First-principles data

Formula  Space group  Case  Functional  Computed band gap [eV]
Ti5In  P-62m, hexagonal  biaxially strained by +1% in the (0001) plane, cell otherwise fixed  HSE06 hybrid DFT  0.00
LiMgPtAs  F-43m, cubic  -  r2SCAN meta-GGA  0.00
Ir2SOCl2  Pm  -  HSE06+D3  2.40
Mg3BeSe4  P-43m  -  HSE06 hybrid DFT  3.71
LiYAuIn  F-43m, cubic  -  HSEsol  0.20
Mg2HfZr7Zn2  I4mm, tetragonal  +3% uniaxial deformation along [001]  MS1  0.00
ordered Li3Sb0.5As0.5  P4/nmm, tetragonal  superlattice, 2/2 stacking  r2SCAN meta-GGA  1.35
ScGeSe3  Cmc21  +1% biaxial strain in the (010) plane, other dimensions held  rev-vdW-DF2  0.00